First-principles data

crystal & case & functional & remark & 0 K bond dissociation energy [eV] \\
\hline
dissociation of LuOF into LuO and F in the gas phase & - & r2SCAN-D4//ωB97X-D3(BJ) & not checked against measurements & 5.76 \\
dissociation of MoOCl4 into MoOCl3 and Cl in the gas phase & - & r2SCAN-D4//ωB97X-D3(BJ) & not checked against measurements & 2.33 \\
dissociation of CH3CF3 into CF3CH2 and H in the gas phase & parent molecule: 1,1,1-trifluoroethane & CCSD(T)//ωB97X-D3(BJ) & not checked against measurements & 4.50 \\
the gas-phase dissociation SiClI3 → SiClI2 + I & - & PBE0-D3(BJ)//ωB97X-D3(BJ) & not checked against measurements & 2.86 \\
gas-phase dissociation Nb(NtBu)Br2 → NbBr2 + NtBu & - & ωB97M-V//ωB97X-D3(BJ) & not checked against measurements & 5.30 \\
dissociation of CF3CF2CH3 into CH3CFCF3 and F in the gas phase & parent molecule: 1,1,1,2,2-pentafluoropropane & B2GP-PLYP-D3(BJ)//ωB97X-D3(BJ) & not checked against measurements & 4.97 \\
dissociation of In(O)H into InH and O in the gas phase & - & B2GP-PLYP-D3(BJ)//ωB97X-D3(BJ) & not checked against measurements & 3.43 \\
gas-phase dissociation ZnMe(SH) → Zn(SH) + CH3 & - & ωB97M-V//ωB97X-D3(BJ) & not checked against measurements & 3.16 \\
gas-phase dissociation YH(OMe)2 → YH(OMe) + OCH3 & - & CCSD(T)//ωB97X-D3(BJ) & not checked against measurements & 5.04 \\
removal of CO from gaseous InF3(CO) to leave InF3 & - & ωB97M-V//ωB97X-D3(BJ) & not checked against measurements & 0.47 \\
the gas-phase dissociation MoPhCl5 → MoCl5 + Ph & - & r2SCAN-D4//ωB97X-D3(BJ) & not checked against measurements & 0.81 \\
dissociation of AsF4 into AsF3 and F in the gas phase & - & B2GP-PLYP-D3(BJ)//ωB97X-D3(BJ) & not checked against measurements & 1.42 \\
gas-phase dissociation Ru(cod)(CO)3 → Ru(cod)(CO)2 + CO & cod: 1,5-cyclooctadiene & r2SCAN-D4//ωB97X-D3(BJ) & not checked against measurements & 1.53 \\
gas-phase dissociation ScMe2(OH) → ScMe2 + OH & - & ωB97M-V//ωB97X-D3(BJ) & not checked against measurements & 5.52 \\
the gas-phase dissociation Htriaz → (CH3)2CHNNNH + iPr & parent molecule: 1,3-diisopropyltriazene & ωB97M-V//ωB97X-D3(BJ) & not checked against measurements & 3.30 \\
gas-phase dissociation MgCp(SH) → MgCp + SH & - & ωB97M-V//ωB97X-D3(BJ) & not checked against measurements & 3.73 \\
gas-phase dissociation Cu(acac)(NH3) → Cu(NH3) + acac & acac: acetylacetonato & r2SCAN-D4//ωB97X-D3(BJ) & not checked against measurements & 4.07 \\
gas-phase dissociation BCl2(dmp) → BCl2 + dmp & dmp: 3-dimethylaminopropyl & PBE0-D3(BJ)//ωB97X-D3(BJ) & not checked against measurements & 5.24 \\
gas-phase dissociation Sb(vinyl)2 → Sb(vinyl) + C2H3 & - & B2GP-PLYP-D3(BJ)//ωB97X-D3(BJ) & not checked against measurements & 2.70 \\
the gas-phase dissociation c-C5HF7 → C5F7 (SMILES FC1=[C]C(F)(F)C(F)(F)C1(F)F) + H & parent molecule: 1,3,3,4,4,5,5-heptafluorocyclopentene & PBE0-D3(BJ)//ωB97X-D3(BJ) & not checked against measurements & 4.94 \\
dissociation of RuH2F into RuH2 and F in the gas phase & - & ωB97M-V//ωB97X-D3(BJ) & not checked against measurements; a species has a lower, rearranged form & 4.20 \\
gas-phase dissociation SnHEt2 → SnHEt + C2H5 & - & CCSD(T)//ωB97X-D3(BJ) & not checked against measurements & 1.55 \\
the gas-phase dissociation CF3COF → CF2CFO + F & parent molecule: trifluoroacetyl fluoride & PBE0-D3(BJ)//ωB97X-D3(BJ) & not checked against measurements & 4.71 \\
gas-phase dissociation ZnCl(OMe) → ZnCl + OCH3 & - & ωB97M-V//ωB97X-D3(BJ) & not checked against measurements & 3.43 \\